With r2SCAN, we obtain for the Al₀.₅Si₀.₅O₀.₃₉N₀.₉₁–GaN interface (remark: a learned potential made the glass) a ρ (insulator) of 2.69 g/cc and an electronic dielectric constant of the gate insulator of 3.42. Calculations on CaCO₃(0001) grown on Si(111) with r2SCAN+rVV10 yield a minimum distance across the interface d_min of 1.75 Å. With r2SCAN+rVV10, we obtain for bilayer CrAgP2Se6 an out-of-plane interlayer stiffness of 48.0 GPa/nm, an in-plane interlayer spring constant per unit area (k∥) of 11.1 GPa/nm and a vertical distance between the layers' facing surface atoms of 3.34 Å. With r2SCAN+rVV10 with HSE06 band edges, we obtain for P63/mmc Zn(0001) on Pbcn MgTe2O5(010) (remark: this method failed a lab check: a barrier's change between two metals on one substrate) a φBn of 0.707 eV and a φBp of 2.56 eV. With HSE06 + SOC, we obtain for InP/In0.5Ga0.5As0.9375P0.0625 on In0.375Ga0.625As(001) a conduction band offset ΔEc (positive if lower in InP) of -0.230 eV, a valence band offset ΔEv (positive if lower in In₀.₅Ga₀.₅As₀.₉₃₇₅P₀.₀₆₂₅) of -0.403 eV, a calculated band gap Eg of InP of 1.40 eV and a calculated band gap Eg of In₀.₅Ga₀.₅As₀.₉₃₇₅P₀.₀₆₂₅ of 0.770 eV. Calculations on I41/amd WB(001) on R-3m HgIn(10-14), fit 2 with r2SCAN+rVV10 yield an interface separation energy of 1.80 J/m2, a minimum distance across the interface d_min of 2.54 Å and a contact potential difference Φ(WB) − Φ(HgIn) of 0.503 eV. Calculations on Mo₂C(010) grown on NiS(022̄1) with r2SCAN+rVV10 yield an interface separation energy of 3.25 J/m2, a minimum distance across the interface d_min of 1.90 Å and a contact potential difference Φ(Mo₂C) − Φ(NiS) of -0.975 eV. Calculations on Cu(001) in contact with corundum-type In₂O₃(011̄2) with r2SCAN+rVV10 yield an interfacial spacing d of 1.81 Å. Calculations on Ba₅Ta₄O₁₅(0001) grown on ZnO(112̄0) with r2SCAN+rVV10 with HSE06 band edges yield a valence band offset ΔEv (positive if lower in ZnO) of -0.605 eV and a conduction band offset ΔEc (positive if lower in ZnO) of 1.22 eV. With r2SCAN+rVV10 with HSE06 band edges, we obtain for P63/mmc Re(0001) on R-3m AgScO2(11-20), fit 4 (remark: this method failed a lab check: a barrier's change between two metals on one substrate) a φBn of 1.22 eV and a φBp of 2.30 eV. With r2SCAN+rVV10, we obtain for AlInN₂(100) [wurtzite (11-20)] grown on Ta₃N₅(110), coincidence cell 2 an interface separation energy of 1.98 J/m2, a minimum distance across the interface d_min of 1.87 Å and an interface dipole potential step ΔV of 0.510 eV. With r2SCAN+rVV10 with HSE06 band edges, we obtain for Fe(110) in contact with BaWO₄(001) a φBn of 1.74 eV. With r2SCAN+rVV10, we obtain for Cu₃Ge(001) grown on KBrO₃(112̄0) (remark: this method failed a lab check: work of separation) an interface separation energy of 0.340 J/m2. With r2SCAN+rVV10, we obtain for TaRu(111) grown on OsP₂(101) a minimum distance across the interface d_min of 2.36 Å and an interface dipole potential step ΔV of -1.08 eV. Calculations on a bilayer with ZrSe₃ on top of BiITe with r2SCAN+rVV10 with HSE06 band edges yield a conduction band offset ΔEc (positive if lower in BiITe) of 0.0563 eV. With r2SCAN+rVV10, we obtain for NbSb₂(101̄) grown on hexagonal MoS₂(0001) (remark: this method failed a lab check: work of separation) an interface separation energy of 0.311 J/m2. Calculations on SrP(101̄0) grown on MoSe₂(0001) with r2SCAN+rVV10 yield an interface separation energy of 0.713 J/m2, a minimum distance across the interface d_min of 3.09 Å and an interface dipole potential step ΔV of -1.47 eV. Calculations on NiSi(001) on top of ferroelectric orthorhombic ZrO₂(100) with r2SCAN+rVV10 with HSE06 band edges (remark: this method failed a lab check: a barrier's change between two metals on one substrate) yield a φBn of 1.15 eV and a φBp of 4.35 eV. Calculations on orthorhombic BaTiO₃(010) grown on TiS₃(101̄), coincidence cell 2 with r2SCAN+rVV10 with HSE06 band edges yield a valence band offset ΔEv (positive if lower in TiS₃) of -1.87 eV and a conduction band offset ΔEc (positive if lower in TiS₃) of 0.556 eV. With r2SCAN+rVV10, we obtain for Pd(110) grown on ZnSnP₂(110) (remark: this method failed a lab check: work of separation) an interface separation energy of 3.48 J/m2. Calculations on CaNi₄O₈ (R3̄m, rhombohedral) with r2SCAN+U yield a mass per unit volume of 4.32 g/cc and a ΔE vs. competing phases of 24 meV atom⁻¹. Calculations on a GaP/InGaP (In fraction 0.3125) heterostructure grown on Al₀.₆₂₅Ga₀.₃₇₅P(001) with HSE06 + SOC yield a conduction band offset ΔEc (positive if lower in GaP) of -0.0324 eV, a valence band offset ΔEv (positive if lower in In₀.₃₁₂₅Ga₀.₆₈₇₅P) of -0.126 eV, a calculated band gap Eg of GaP of 2.17 eV and a calculated band gap Eg of In₀.₃₁₂₅Ga₀.₆₈₇₅P of 2.01 eV. With r2SCAN+rVV10 with HSE06 band edges, we obtain for AlF₃(101̄4) grown on cubic PbTiO₃(110) a valence band offset ΔEv (positive if lower in PbTiO₃) of -3.83 eV and a conduction band offset ΔEc (positive if lower in PbTiO₃) of 4.21 eV. With r2SCAN+rVV10, we obtain for Ta₂C(0001) grown on AgGaSe₂(103) a minimum distance across the interface d_min of 2.50 Å and an interface dipole potential step ΔV of 0.281 eV. With r2SCAN with HSE06 band edges, we obtain for Ru in contact with BP(001) (remark: this method failed a lab check: a barrier's change between two contacts on one III–V crystal; this method failed a lab check: a barrier's change between two nitrides or other such compounds on Si or Ge) a φBn of 1.23 eV and a φBp of 0.717 eV. Calculations on Cr₃C(010) grown on La₂SiO₅(010) with r2SCAN+rVV10 yield a minimum distance across the interface d_min of 1.84 Å and an interface dipole potential step ΔV of 1.79 eV. With r2SCAN+rVV10, we obtain for P63/mmc Ti(10-10) on F-43m CdTe(110) a minimum distance across the interface d_min of 2.75 Å and an interface dipole potential step ΔV of -0.266 eV. Calculations on Sn(110) grown on In(001), coincidence cell 4 with r2SCAN+rVV10 yield an interface separation energy of 1.13 J/m2, a minimum distance across the interface d_min of 3.01 Å and a contact potential difference Φ(Sn) − Φ(In) of 0.481 eV. With r2SCAN+rVV10, we obtain for Nb₃Te(111) grown on V₂AlC(0001) an interface separation energy of 4.26 J/m2, a minimum distance across the interface d_min of 2.61 Å and a contact potential difference Φ(Nb₃Te) − Φ(V₂AlC) of -1.32 eV. With r2SCAN, we obtain for an amorphous SiO₂–HfO₂ dielectric stack incorporating a layer of Ce–Y–O with cation fractions of 75% Ce and 25% Y (remark: a learned potential made the glass) a ΔVth of -0.464 V, an increase in total thickness (Δd) of 2.91 Å and an excess energy per cation over the crystalline oxide of 0.396 eV. Calculations on P6322 BaAl2O4(0001) on Fd-3m Si(100), fit 3 with r2SCAN+rVV10 yield a minimum distance across the interface d_min of 1.69 Å and an interface dipole potential step ΔV of -3.46 eV. Calculations on monolayer PbI₂ on a TiSe₂ electrode with r2SCAN+rVV10 with HSE06 band edges (remark: this method failed a lab check: a barrier's change between two contacts, against spectra) yield a φBp of 1.36 eV.